Computed values

Within PET-MAD-S 1.6 (machine-learned potential), TiRh7 (Fm-3m) (+2% biaxial strain parallel to (001)) is found to have an energy relative to the unstrained cell of 11.63 meV/atom and a mean in-plane stress, positive in tension of 6.522 GPa.
ordered Mg0.75Zn0.25O (Pmm2) (-1.5% biaxial strain parallel to (001)) was studied in GGA-PBEsol, where its energy relative to the unstrained cell equals 2.998 meV/atom and its mean in-plane stress, positive in tension equals -2.769 GPa.
Ra2AsI (R-3m) (under uniaxial strain of -2% in the [11-20] direction) was studied in PET-MAD-S 1.6 (machine-learned potential), where its energy relative to the unstrained cell equals 1.549 meV/atom and its uniaxial stress, positive in tension equals -0.485 GPa.
Within GGA-PBEsol, AlBP2 (P-4m2) (+1% biaxial strain parallel to (001)) is found to have an energy relative to the unstrained cell of 1.964 meV/atom and a mean in-plane stress, positive in tension of 2.020 GPa.